Simulation summary

Crystal  Symmetry  Case  Functional  Remark  Result
BeTe  F-43m  in tension along [100], other stresses relaxed  DFT-r2SCAN  this method missed its lab check; in r2SCAN an instability sets in before the peak  ideal strength in tension (first peak of the true stress vs. strain curve) 25.5 GPa; ratio of theoretical strength to Young's modulus (σ_th/E) 0.319
Zr(NEtMe)4 adsorbed on Ge(100)-(2×1), with one OH and one H on each dimer, and every OH on the same side of the row  -  coverage 0.39 per nm², intact  r2SCAN+rVV10  at best metastable, as a reacted form is lower in r2SCAN+rVV10  net charge of the adsorbed species by Bader partitioning 0.06 e; vacuum level shift ΔE_vac due to adsorption 0.04 eV